compound & symmetry & functional & shear modulus [GPa] & Young's modulus (Y) [GPa] \\
\hline
orthorhombic BaSnN2 & P212121, No. 19 & r2SCAN+rVV10 & 39 & 103 \\